Computed values

formula; symmetry; functional; remark; magnetic moment per atom [μB per atom]
monoclinic calcium vanadium oxide (Ca5VO6); No. 12; HSE06; -; 0.00
monoclinic Th4Ge3N2; No. 12; r2SCAN; -; 0.00
antiperovskite Co3PdN; -; r2SCAN; -; 1.13
monoclinic intermetallic Zr4Co2In4Sn; No. 10; r2SCAN; -; 0.00
triclinic ordered GeSe0.5S0.5; No. 2; r2SCAN+rVV10; -; 0.00
monoclinic Al4GeO8; No. 12; r2SCAN; -; 0.00
hexagonal intermetallic TmMn6Ga2Sn4; No. 191; r2SCAN; 4f moments left out; 0.00
tetragonal Zn2PBr; No. 122; r2SCAN; -; 0.00
cubic intermetallic Y12Ni6Pb; No. 204; r2SCAN; -; 0.09
tetragonal intermetallic Tl8Pb; No. 139; r2SCAN; -; 0.00
spinel zinc ferrite; -; r2SCAN; -; 0.00
orthorhombic lanthanum thorium nitride (LaTh3N4); No. 65; r2SCAN+rVV10; -; 0.00
orthorhombic lanthanum cobalt germanide (LaCoGe2); No. 63; r2SCAN; -; 0.00
Sr4Al6O12Te; I-43m; r2SCAN; -; 0.00
cubic perovskite BaMoO3; -; r2SCAN; -; 0.00
NiTi2O5; Cmcm; r2SCAN; -; 0.00
monoclinic ScI2Br; No. 12; r2SCAN+rVV10; -; 0.00
hexagonal Mg3(BO3)F3; No. 176; r2SCAN+rVV10; -; 0.00
trigonal titanium niobium indium nitride (Ti3NbIn2N2); No. 156; PBEsol; -; 0.00
CaGe2O5; P-1; r2SCAN; -; 0.00
tetragonal manganese nickel arsenide (MnNi6As); No. 123; r2SCAN; -; 0.88
monoclinic Li2MgGeO4 (lithium magnesium germanate); No. 7; r2SCAN; -; 0.00
tetragonal cesium azide; -; r2SCAN; -; 0.00
cubic Cs2KSbBr6; No. 225; r2SCAN; -; 0.00